Calculated properties

| formula | symmetry | case | method | calculated band gap [eV] |
|---|---|---|---|---|
| niobium tungsten silicide Nb₂WSi₆ | C222, No. 21 | - | HSEsol | 0.0 |
| barium strontium tin telluride Ba₃Sr₃Sn₂Te₈ | Pm, No. 6 | - | HSE06 | 1.4 |
| hafnium tin antimonide Hf₅SnSb₂ | I4/mcm, No. 140 | (101) facet, 7.5 Å thick film | PBEsol | 0.0 |
| HfSn2S2TeSe3 | Cm | - | rev-vdW-DF2 | 0.0 |
| manganese palladium phosphide MnPdP | P4/nmm, No. 129 | (100) facet, 7.3 Å thick film | HSE06 | 0.0 |
| La2NiGaSi2 | Imm2 | - | HSE06 | 0.0 |
| CsK2At3 | P-3m1 | - | HSE06 | 3.9 |
| MnCo₅Ga₂ intermetallic | I4/mmm, No. 139 | - | HSE06 | 0.0 |